DFT results

[vdW-DF2] Ag2 Al7 La2 Sr1 (C2/m): DOS within ~0.4 eV of E_F = 0.443 states/eV per atom
[r2SCAN+rVV10] Co6 Nb2 Ta5 (R3̄m), (101̄1) face, 8.4-Å-thick slab: E_vac − E_F = 4.35 eV
[PET-OMAD-S+D3(BJ) (machine-learned potential)] Ga1 Rh1 Se3 (P2₁/m), freestanding sheet, 1 ML: ΔH_f = -0.31 eV per atom
[HSE06 hybrid DFT] Cu1 Ni2 (I4₁/amd), (001) face, 15.7-Å-thick slab (remark: doubtful): spin polarization around the Fermi energy = 7.47 %
[r2SCAN meta-GGA] Al6 Ni1 Zn2 (P31m), neutral nickel on the aluminum site (Ni_Al) (4-fold site), 27 atoms/cell: mean outward NN displacement Δr around the defect = 0.031 Å, greatest distance moved by any host atom = 0.429 Å
[r2SCAN meta-GGA] Fe5 Ni1 Pd2 Pt2 (P4mm), (110) face, 7.5-Å-thick slab: DOS within ~0.2 eV of E_F = 0.738 states/eV per atom, spin polarization around the Fermi energy = -66.02 %, maximum spin magnetic moment on a single atom = 3.419 Bohr magnetons
[DFT (PBEsol)] Mg1 Se2 Zn1 (Pna2₁): mean atomic volume = 24.2 Å^3/atom
[DFT (PBEsol)] Al3 Ga3 N4 P2 (P4̄m2), carbon replacing phosphorus (C_P), 1/8 substitution: substitution energy = 0.61 eV
[HSE06 hybrid DFT] Ge2 Pd1 Ti2 (P4/mbm): calculated E_gap = 0.00 eV
[DFT (PBEsol)] VSe₂ (vanadium diselenide), neutral vanadium vacancy (Vac_V) in a sheet, 36 atoms/cell (remark: doubtful: the moment doesn't fit the electron count, so bands are partly filled on this k-mesh): total spin moment m_s of the cell = 4.603 Bohr magnetons, maximum spin magnetic moment on a single atom = 0.587 Bohr magnetons
[r2SCAN+rVV10] MnRhIrSi (F-43m): magnetic moment = 1.25 μ_B/atom
[DFT-LDA] Ge4 S4 Se1 Sn1 (Cm), neutral sulfur vacancy (V_S) (site 4 of 4), 30-atom cell, chemical potentials of the pure elements (remark: doubtful: it includes the strain energy of another functional's geometry): E_form = 2.25 eV
[SevenNet-l3i5 (machine-learned potential)] Ba2 Pd1 Pt3 Zn4 (P4̄m2), neutral zinc vacancy (V_Zn) (site 3 of 3), 30-atom cell, chemical potentials of the pure elements: E_form = 0.74 eV
[WC] F6 Na1 Rb2 Ti1 (Fm3̄m), chlorine replacing fluorine (Cl_F), 1/24 substitution: DOS within ~0.4 eV of E_F = 0.369 states/eV per atom, spin polarization around the Fermi energy = 99.15 %, total spin moment m_s of the cell = 4 Bohr magnetons, maximum spin magnetic moment on a single atom = 0.910 Bohr magnetons
[r2SCAN+D3(BJ)] Au (gold) (R3̄m), neutral single vacancy (V_Au), 27-atom cell, chemical potentials of the pure elements: E_form = 0.59 eV [experimental value: Au (fcc, Fm-3m): vacancy formation energy 0.94 eV (monovacancy, quenching)]
[DFT (PBEsol)] Au1 Ca2 N1 Pt1 (P4/mmm), neutral platinum vacancy (V_Pt), 30 atoms/cell: DOS within ~0.4 eV of E_F = 0.462 states/eV per atom
[r2SCAN meta-GGA] W2GeSi3 (P21/m), (001) surface, 7.9 Å film: calculated E_gap = 0.00 eV
[HSE06 hybrid DFT] La3GeS2 (P-3m1), (11-20) surface, 6.4 Å film: calculated E_gap = 0.00 eV
[DFT (PBEsol)] Fe1 Mn1 Ni3 Pt1 (P4mm), (110) face, 3.7-Å-thick slab: magnetic moment = 1.58 μ_B/atom
[r2SCAN-L] HfNb3Mo2N6 (P3m1): DOS within ~0.4 eV of E_F = 0.403 states/eV per atom
[HSE06 hybrid DFT] Cl4 Hg1 In2 Pb1 (C2/m), (010) face, 10.8-Å-thick slab: calculated direct gap E_g,dir = 2.454 eV
[HSE06 hybrid DFT] Ag2ZnSiO4 (I-4): calculated E_gap = 2.09 eV
[r2SCAN meta-GGA] C3 Hf2 V1 (P3̄m1), (101̄0) face, 10.9-Å-thick slab: E_vac − E_F = 3.30 eV
[r2SCAN+D3(BJ)] P3 Ru1 (P1̄), (001) face, 18.1-Å-thick slab: calculated E_gap = 0.00 eV